- AuI4O12Rb (space group C2), substitutional Mo impurity at the I site (MoI) (site 1 of 2), 1 of 8 replaced: GGA-PBEsol lattice constant a 13.70 Å, lattice constant b 5.869 Å, lattice constant c 7.840 Å, mean distance from the doped site to its 3 nearest neighbours 1.761 Å, change in volume per atom 3.572 %
- As7B3Ga4 (space group Cm): r²SCAN lattice constant a 6.486 Å, lattice constant b 3.745 Å, lattice constant c 21.79 Å